Calculated properties

LDA gives hexagonal BP (space group P6$_3$/mmc) (+1% strain along [1-100], no Poisson relaxation) a strain energy of 1.931 meV/atom and a uniaxial stress (tension positive) of 4.214 GPa. PBEsol predicts that MgPbZr2S6 (space group Pmm2) (-0.5% biaxial strain in the (100) plane) has a strain energy of 0.322 meV/atom and a half-trace of the in-plane stress tensor (compression negative) of -0.377 GPa. MACE-MPA-0 (machine-learned potential) predicts that wurtzite CdSe (space group P63mc) (-3% uniaxial strain along [0001]) has a strain energy of 4.627 meV/atom and a uniaxial stress (tension positive) of -1.613 GPa. PBEsol gives CuPt-ordered InGaAs2 (space group R3m) (+2.4% biaxial strain in the (0001) plane) a strain energy of 10.80 meV/atom and a half-trace of the in-plane stress tensor (compression negative) of 2.832 GPa.